Simulation summary

BiSbTe3 [P2/m, No. 10], interstitial Mg, chemically ordered alloy, elemental reservoirs (Δμ_i = 0 for all species); r²SCAN+rVV10 with HSE06 band edges (remark: an unsure finite-size correction; a lower state may be missing; not checked against measurements); formation energy with Fermi level in mid gap -0.92 eV; most stable charge with Fermi level in mid gap 2 e
Mg3CdTe4 [P-43m], Hf on Cd's site, an ordered alloy, with the pure elements as reservoirs; r²SCAN+rVV10 with HSE06 band edges (remark: not checked against measurements); formation energy with Fermi level in mid gap 0.99 eV; most stable charge with Fermi level in mid gap 2 e